{"compound": "amorphous InGaZnO₄ with a low mass density of 5.53 g cm⁻³", "system": "Zn atom (bonded to 4 O; 3.23 Å from the defect) at an O vacancy holding one H (charge -1; as H on metal; the missing O was bonded to 2 In and 1 Zn; nearest metals Zn at 1.7 Å, In at 1.7 Å, In at 2.3 Å, Zn at 3.2 Å and In at 3.3 Å)", "method": "DFT (r2SCAN)", "remark": "such values missed their lab check; a learned potential made the glass; metals trap two of the electrons, and in HSE06 such forms are almost never as stable as charge +1", "C_Q (e²qQ/h) of ⁶⁷Zn [MHz]": -14.6, "electric field gradient asymmetry parameter": 0.51}